Crystal	System	Method	Remark	Result
perovskite CaTiO3 with 6 Sr for Ca and 6 Hf for Ti in 8 formula units	one quasi-random cell, stress-free, space group P1, pseudocubic axes a ≤ b ≤ c	r²SCAN+rVV10	not checked against measurements	cell parameter a 4.001 Å; b 4.007 Å; lattice parameter c 4.036 Å; cell volume divided by the number of formula units 64.71 Å³
V_O with added N near the a-La2O3/a-SiO2 interface	within non-crystalline La2O3, 1.8 Å from interface no. 1	HSE06 hybrid DFT	one site in one model	net spin moment, q = 0 1 Bohr magnetons; shortest bond length of the N atom, to La, charge state 0 2.406 Å; IAO charge of the N atom, charge state 0 -0.65 e; Hirshfeld spin moment of the N atom carrying the most spin, charge state 0 0.74 Bohr magnetons
m-zirconium dioxide	pair made of Ca incorporated on the Zr sublattice and N incorporated on the O sublattice (CaZr–NO), charge +2, spin 1/2, on the O site with 3 Zr at a mean 2.09 Å, about C1 symmetry, nucleus: Zr with 7 O at 2.03 to 2.27 Å and 1 N at 2.58 Å, 2.58 Å from the atom with the most spin	r²SCAN on HSE06 geometries	-	⁹¹Zr quadrupole coupling constant CQ 36.2 MHz; Voronoi atomic spin population ρ 0.003 electrons
surface step CH3NC(CH2)NCH2* → CH3NC(CH2)N* + CH2* on aluminum/copper-terminated θ-CuAl2(101)	-	harmonic transition-state theory on r²SCAN+rVV10//rev-vdW-DF2	the same calculation in rev-vdW-DF2 missed its lab check on barriers; a lower minimum than the products' lies just after the saddle	lg(k_rev/s⁻¹) at 300 °C, site-normalised, unit coverages -0.8